crystal  case  method  total net spin on cadmium atoms [electrons]  total net spin on fluorine atoms [electrons]  total net spin on gallium atoms [electrons]  total net spin on nitrogen atoms [electrons]
gallium nitride  Cd–F defect pair (Cd_Ga–F_i), charge -1, spin 1/2, about C1 symmetry  PBEsol on HSE06 geometries  0.03  0.05  0.01  0.91